- Gd5Sr2Sb3Te4 (I4/mmm, #139): r2SCAN meta-GGA energy of formation -1.60 eV per atom
- GeB31P32 (P-43m, #215): r2SCAN+rVV10 net moment 0.00 μB per atom
- NbInZn2N4 (Pm, #6): r2SCAN+rVV10 volume 12.1 Å³ per atom
- Be10Cd8Mg2Se15S5 (Pc, #7): r2SCAN+rVV10 density 4.70 g/cm³, energy above competing phases 55 meV/atom, cohesive energy 3.65 eV/atom
- In2Ni2Ge (P-3m1, #164): r2SCAN meta-GGA net moment 0.00 μB per atom
- Sn2Ta2O7 (Fd-3m), (211) surface: r2SCAN+rVV10 (remark: perhaps lowered by a distortion) surface energy 0.65 J/m²
- Na2Ge2O5 (Pbca, #61): HSE06 hybrid DFT calculated band gap 4.57 eV
- Al4Ga6BeMg4Te20 (C2, #5): r2SCAN meta-GGA volume 32.0 Å³ per atom